Q: What does DFT-LDA give for the point defect Cl_S (site 2 of 3) in InGaS₃ [P6₁, No. 169] (on 1 of 18 sublattice sites) (remark: doubtful: the moment doesn't fit the electron count, so bands are partly filled on this k-mesh)?
A: The total spin moment m_s of the cell is 0.869 Bohr magnetons and the largest atomic spin magnetic moment is 0.301 Bohr magnetons.

Q: What does GGA-PBEsol give for the AgCu₉ (110) surface [Pmmm, No. 47] (4.2 Å thick film)?
A: The surface energy is 1.52 J/m^2.